Calculated properties

Q: What does r2SCAN+rVV10 give for Rb3PaU2Te6 (C2/m)?
A: The density of states at the Fermi energy is 0.29 per eV per atom.

Task: estimate the r²SCAN result for trigonal SrLaPt2As2 (strontium lanthanum platinum arsenide) (P-3m1, trigonal).
Answer: density of states at the Fermi energy 0.20 per eV per atom

Q: What does r²SCAN give for tetragonal Ti-Pt-Al compound TiPt9Al2 (P4/mmm, tetragonal)?
A: The density of states at the Fermi energy is 0.54 per eV per atom.

Task: estimate the r2SCAN+rVV10 result for Y3GaTe2 (Immm).
Answer: density of states at the Fermi energy 0.25 per eV per atom